DFT results

With r2SCAN+D3(BJ), we obtain for an isolated sheet of In1 Te1 a VBM depth below vacuum of 5.68 eV. Calculations on an isolated sheet of α-PtO₂ in P3̄m1 (2 ML) with DFT (PBEsol) yield a VBM depth below vacuum of 7.16 eV. Calculations on an isolated sheet of orthorhombic O1 Sn1 in Pmn2₁ (1 monolayer) with PBEsol+D3 (remark: doubtful: it relaxed to a cell whose proportions differ from the given one's by over 8%) yield a VBM depth below vacuum of 5.27 eV. Experiment gives O1 Sn1 (P4/nmm) an ionisation energy of 4.65 eV (film, p-type, measured in air, photoelectron spectroscopy in air). With hybrid DFT (HSE06), we obtain for the (11-20) surface of Cd3SSeTe in P3m1 (4.3 Å film) a VBM depth below vacuum of 6.18 eV.